Calculated properties

DFT (LDA) gives ordered ZnSe0.5Te0.5 (Cm) (remark: doubtful: it includes the strain energy of another functional's geometry) a heat of formation of -0.52 eV/atom.
DFT-PBEsol predicts that the (100) face of ordered Ga0.4Al0.6As0.6Sb0.4 (Imm2) (d_slab = 8.3 Å) has an IP of 4.78 eV.
HISS predicts that CaZnSi2N4 (I-4) has a theoretical largest gap near EF of 4.959 eV and a theoretical energy separation between the highest filled and lowest empty states of 4.959 eV.
DFT-r2SCAN predicts that ordered Cu2Al0.5In0.5S3 (Cm) has a mass density of 4.295 g cm⁻³, a ⟨dNN⟩ of 2.278 Å, a cell parameter a of 6.521 Å, a unit-cell parameter b of 11.36 Å, a unit-cell edge length c of 6.525 Å and a conventional unit cell angle β of 109.8 °.
DFT-PBEsol gives the (11-20) face of TaCrGaC (P-3m1) (d_slab = 6.0 Å) a work function of 3.99 eV.
DFT-r2SCAN predicts that a Sr atom occupying an Y lattice site (14-fold site) in Y5Pd4In (P4/mmm) (substitution level 1/20) has a cell parameter a of 3.526 Å, a unit-cell edge length c of 18.21 Å, a ⟨d⟩ from the doped site to its 14 NNs of 3.352 Å and a change in average atomic volume of 0.749 %.
PBEsol+DMFT predicts that the (10-10) face of ScNi2Sb (P6_3/mmc) (d_slab = 3.6 Å) has a maximum long-time d-shell magnetic moment in the paramagnetic phase of 0.080 μ_B, a max. instantaneous d moment of 0.966 μ_B and a quasiparticle mass enhancement 1/Z of 1.263.
DFT-PBEsol predicts that the (11-20) face of Mg4IrPtSi2 (P-6m2) (d_slab = 4.2 Å) has a surface formation energy of 1.35 J/m².